Calculated properties

At the RPBE-D3(0) on r2SCAN+rVV10 geometries level, a single Cl atom with free-standing divacancy-containing graphene (at the penetration transition state) (remark: bonds of the sheet break open) shows a net magnetic moment of 1 Bohr magnetons.